We ran GGA-PBE on LiPtCu [P3m1] and found that its total magnetic moment per atom is 0.00 Bohr magnetons per atom. We ran vdW-DF3-opt2 on RuRbP [P4/nmm, no. 129] and found that its total magnetic moment per atom is 0.00 Bohr magnetons per atom. We ran r2SCAN+rVV10 on cubic antiperovskite Mg$_3$SbN and found that its total magnetic moment per atom is 0.00 Bohr magnetons per atom. When KAlS2 [I4/mcm] is calculated with r²SCAN, the total magnetic moment per atom is 0.00 Bohr magnetons per atom.